formula  symmetry  case  functional  remark  formation energy [eV per atom]
ZrCoNiSn  F4̄3m, No. 216  -  TM  doubtful: it includes the strain energy of another functional's geometry  -0.5
Mg₂Sc₂Pd₃Pt₉  I4/mmm, No. 139  -  MACE-MPA-0 (machine-learned potential)  -  -0.8
Rb₂ReCl₆  Fm3̄m, No. 225  -  r2SCAN  not the ground state  -1.6
AgSeSTaO₇  Ama2, No. 40  -  r²SCAN+D3(BJ)  -  -1.6
HfTiSSe₃  Pm, No. 6  atomically thin sheet, 1 layer  r2SCAN  doubtful: it includes the strain energy of another functional's geometry  -1.5
RbAgS₃  C2/c, No. 15  -  r2SCAN  -  -0.5
In₆TaVO₈  Pmm2, No. 25  -  HSE06  -  -1.6
Ca₄FeMn₂C₅  C2/m, No. 12  -  HSE06  doubtful  0.1